Computed values

| compound | space group | case | functional | remark | result |
|---|---|---|---|---|---|
| YAM (YAM) | - | - | r2SCAN | without LO-TO splitting | highest zone-center phonon 901 cm⁻¹ |
| Li2BaCd2Ge2 | R-3m | electrons | r2SCAN + SOC | The undoped crystal's own electrons and holes change the coefficient by 10 μV/K or more up to 10²¹ per cm³ at 300 K, up to 10²¹ at 600 K and up to 10²¹ at 900 K, and the second set's often at heavier doping and lower temperature too. Those values hang on the overlap, and on giving electrons and holes the same relaxation time. r2SCAN can close a real gap. HSE06 gives these bands no gap | Seebeck coefficient at 900 K (doping 1e+18 per cm³) -15 μV/K; Seebeck coefficient at 900 K (doping 1e+19 per cm³) -15 μV/K; Seebeck coefficient at 900 K (doping 1e+20 per cm³) -15 μV/K; Seebeck coefficient at 900 K (doping 1e+21 per cm³) -15 μV/K |
| orthorhombic RuAl2 | Fddd | - | r2SCAN | - | rms displacement along one axis at 0 K (Ru) 0.031 Å; rms displacement along one axis at 0 K (Al) 0.047 Å |
| chalcopyrite lithium gallium telluride | - | - | r2SCAN + SOC | - | undoped Seebeck coefficient with scattering by density of states (900 K) 786 μV/K |